manganese dioxide (Fd-3m), at 300 K | r2SCAN+U | upper cut-off frequency enclosing 50% of the integrated spectral thermal conductivity κ(ω) for 100 nm grains 136 cm-1 | upper cut-off frequency enclosing 90% of the integrated spectral thermal conductivity κ(ω) for 100 nm grains 328 cm-1
garnet-type Zn3Ca3Te2O12, at 600 K | DFT (r2SCAN) | upper cut-off frequency enclosing 50% of the integrated spectral thermal conductivity κ(ω) for 100 nm grains 53 cm-1 | upper cut-off frequency enclosing 90% of the integrated spectral thermal conductivity κ(ω) for 100 nm grains 136 cm-1
SnInTe (R-3m), at 600 K | r2SCAN+rVV10 | upper cut-off frequency enclosing 50% of the integrated spectral thermal conductivity κ(ω) for 100 nm grains 34 cm-1 | upper cut-off frequency enclosing 90% of the integrated spectral thermal conductivity κ(ω) for 100 nm grains 61 cm-1
SrSi2O5 (Cmce), at 600 K | DFT (r2SCAN) | upper cut-off frequency enclosing 50% of the integrated spectral thermal conductivity κ(ω) for 100 nm grains 128 cm-1 | upper cut-off frequency enclosing 90% of the integrated spectral thermal conductivity κ(ω) for 100 nm grains 558 cm-1